| Crystal | Case | Method | Remark | Result |
|---|---|---|---|---|
| elementary step CH3C(CH2)C(CH2)CH2* + * → CH2C(CH2)C(CH2)CH2* + H* on RuAl(100) with Al termination | - | harmonic transition-state theory on r2SCAN+rVV10//rev-vdW-DF2 | the same calculation in rev-vdW-DF2 missed its lab check on barriers; the barrier may be too low, as DFT didn't follow the whole path | log10 of the forward rate constant in s⁻¹ (200 °C) 2.5; log10 of the forward rate constant in s⁻¹ (300 °C) 4.4; log10 of the forward rate constant in s⁻¹ (400 °C) 5.6; log10 of the backward rate constant in s⁻¹ (300 °C, per site at unit coverages) 2.8 |
| free-standing wz-ZnO(0001) (bulk space group P6_3mc, thickness of 2 cation layers) | 2×2 cell, with 1 × (O²⁻ added on the positive face and O²⁻ taken off on the negative face) per 36 Å² cell, faces named by its polarization as cut | HSE06 on r2SCAN+rVV10 geometries | not checked against measurements; the film left that phase as it relaxed, and what it became depends on the search; the phase may yet survive in DFT; the k-mesh can miss a band edge | ionisation energy (polarization's positive face) 6.25 eV; ionisation energy (polarization's negative face) 6.26 eV; electron affinity (polarization's positive face) 3.12 eV; electron affinity (polarization's negative face) 3.13 eV; calculated band gap (counting any surface states) 3.1 eV |